Calculated properties

Compound & Space group & System & Theory & Remark & Work function [eV] \\
\hline
Nb4W3 & - & (0001)-cut slab, roughly 13 Å in thickness, a {111} face of the cubic parent, outermost tungsten substituted with molybdenum & mBEEF & - & 4.06 \\
HfS4Sb & C2/m, No. 12 & atomically thin sheet, 2 ML & DFT-LDA & doubtful & 6.12 \\
Ag2AlBa & - & (11-20)-cut slab, ≈11-Å-thick layer with the outermost Ag substituted by Li, indices in the ordered crystal's lattice basis & DFT (PBEsol) & - & 3.06 \\
Fe3Si4(010) slab & C2/m, No. 12 & 5.4 Å thick & DFT (PBEsol) & - & 4.73 \\
Co3Fe4Ni2Pt(010) slab & Amm2, No. 38 & 7.2 Å thick & HISS & - & 4.17 \\
inverse Heusler CoGaMn2(110) slab & - & 8.0 Å thick & DFT (PBEsol) & doubtful & 4.74 \\
SrAu3Sn3 & Pmmn & (010) surface, 11.2 Å film & hybrid DFT (HSE06) & - & 3.96 \\
BaBiIn3 & - & (100)-cut slab, approximately 7 Å thick, with Al on the outermost In sites & PBEsol+D3(BJ) & - & 3.43 \\
PtAg & - & (10-11) film, about 9 Å thick ({20-21} on the underlying hexagonal axes) & DFT-LDA & - & 4.89 \\
RhPt2Zn & I4/mmm & (100) surface, 5.8 Å film & optPBE-vdW & - & 5.36 \\
CuPt2 & - & (001)-cut slab, approximately 11 Å thick, with Al on the outermost Pt sites & hybrid DFT (HSE06) & - & 4.57 \\
Ni5Ta(100) slab & Cmmm, No. 65 & 5.4 Å thick & hybrid DFT (HSE06) & - & 4.58 \\
CaLa4Y(110) slab & P4/mmm, No. 123 & 10.4 Å thick & hybrid DFT (HSE06) & - & 2.74 \\
CCrNW(11-20) slab & P3m1, No. 156 & 4.2 Å thick & DFT (r2SCAN) & doubtful & 4.31 \\
W2SnS4Se2 & - & Cl substituting for Se (next to 1 Sn and 2 W) in a sheet, 16.7% Cl & DFT-LDA & doubtful & 5.24 \\
SrRuGa & P4/nmm & (101) surface, 7.5 Å film & DFT (r2SCAN) & - & 3.66 \\
GaSrZn(100) slab & Imm2, No. 44 & 4.6 Å thick & DFT (r2SCAN) & - & 2.87 \\
AlCu3Ti2(100) slab & Cmmm, No. 65 & 8.3 Å thick & BEEF-vdW & - & 4.39 \\
Co5Fe(10-10) slab & P-3m1, No. 164 & 13.6 Å thick & DFT (PBEsol) & doubtful: the cells may differ in a second way, such as a distortion that only some of them made, so their differences needn't come from the stated change & 4.89 \\
Cu3Pt(0001) slab & P63/mmc, No. 194 & 6.3 Å thick & DFT (PBEsol) & - & 5.24 \\
Al3Nb2Ru(10-10) slab & P63/mmc, No. 194 & 13.4 Å thick & r2SCAN+SOC & - & 4.08 \\
CoGaZr4(101) slab & P4/mcc, No. 124 & 6.2 Å thick & DFT (r2SCAN) & - & 3.66 \\
MgSc3Zn & - & (010)-cut slab, ~10 Å slab cut parallel to {001} of the tetragonal parent structure, with Lu occupying the outermost Sc sites & r2SCAN-L & - & 3.34 \\
PdTe (palladium monotelluride) & - & (11-20)-cut slab, with a thickness of about 10 Å & DFT-LDA & - & 4.91 \\
Ti5Ru4Zn & P4/mmm & (101) surface, 9.0 Å film & r2SCAN+rVV10 & - & 3.76 \\
B19 MoRh(100) slab & Pmma, No. 51 & 13.1 Å thick & hybrid DFT (HSE06) & - & 4.56 \\
BaBi3Pt(010) slab & Pmn21, No. 31 & 6.5 Å thick & vdW-DF3-opt2 & - & 3.52 \\
Ga3InLa4(11-20) slab & R-3m, No. 166 & 8.0 Å thick & DFT (r2SCAN) & doubtful: the cell's symmetry or starting geometry may have kept it from a lower structure & 3.24 \\
CLa6O5(010) slab & C2/m, No. 12 & 5.5 Å thick & r2SCAN+D3(BJ)-ATM & - & 2.51 \\
CaPt2ScTi(100) slab & I-4m2, No. 119 & 8.7 Å thick & hybrid DFT (HSE06) & - & 3.35 \\
AgAl3Cu(110) slab & I4mm, No. 107 & 5.9 Å thick & mBEEF & - & 4.57 \\
Bi2CaSn2(10-11) slab & R-3m, No. 166 & 11.6 Å thick & DFT (r2SCAN) & - & 4.32 \\